DFT results

rock-salt YSe in Fm-3m, P substituting for Se, 25% P by GGA-PBE (remark: doubtful) => density of states within about 0.4 eV of the Fermi energy 0.430 states/eV per atom
CN3Nb2Ti2 in Cmmm, neutral Va_{Ti}, 32 atoms/cell by r²SCAN => density of states within about 0.4 eV of the Fermi energy 0.318 states/eV per atom
AlIr in P3m1, Si_{Al} (site 2 of 4), biaxial ε∥ = -3% on (0001), doping level 1/16 by GGA-PBEsol => density of states within about 0.4 eV of the Fermi energy 0.551 states/eV per atom
Cr3Si-type Mo3Os, neutral O_{i}, 32 atoms/cell by GGA-PBE => density of states within about 0.4 eV of the Fermi energy 0.899 states/eV per atom
HfO8TiW2 in P2/m by GGA-PBE => density of states within about 0.4 eV of the Fermi energy 0.532 states/eV per atom
Pt2Se6Ti in P-3m1, neutral Va_{Ti}, 36 atoms/cell by optB88-vdW => density of states within about 0.4 eV of the Fermi energy 0.299 states/eV per atom
NbMoN2 in Pmm2, Sb substituting for Mo, 25% Sb by GGA-PBEsol => density of states within about 0.4 eV of the Fermi energy 0.397 states/eV per atom
AuPd in R-3m, neutral Va_{Pd}, 32 atoms/cell by GGA-PBE (remark: doubtful) => density of states within about 0.4 eV of the Fermi energy 0.692 states/eV per atom
FeMn2Si in Fm-3m, neutral Mn_{Si}, 32 atoms/cell by GGA-PBEsol (remark: not the ground state; doubtful) => density of states within about 0.4 eV of the Fermi energy 0.987 states/eV per atom, degree of spin polarisation around EF 11.45 %, total spin magnetic moment of the cell 16.69 μB, largest on-site spin moment 2.067 μB
HgIrO3 in Cmcm by DFT-LDA (remark: doubtful) => density of states within about 0.4 eV of the Fermi energy 0.626 states/eV per atom
C3HfNbTa in P3m1, vanadium incorporated on the Ta sublattice, site fraction 1/4 by r²SCAN => density of states within about 0.4 eV of the Fermi energy 0.297 states/eV per atom
Al2AsGa2NP2 in Pm by GGA-PBEsol (remark: doubtful) => density of states within about 0.4 eV of the Fermi energy 0.086 states/eV per atom
GST-124 in R-3m, Au_{Ge}, site fraction 1/4 by GGA-PBE => density of states within about 0.4 eV of the Fermi energy 0.463 states/eV per atom
IrNaO6Sr3 in R-3c by GGA-PBEsol => density of states within about 0.4 eV of the Fermi energy 0.385 states/eV per atom, degree of spin polarisation around EF -57.12 %, largest on-site spin moment 0.807 μB
HfMoN2 in P-6m2, Zr_{Hf}, x_Zr = 11.1% by DFT-LDA => density of states within about 0.4 eV of the Fermi energy 0.302 states/eV per atom
C54 titanium digermanide by GGA-PBEsol => density of states within about 0.4 eV of the Fermi energy 0.377 states/eV per atom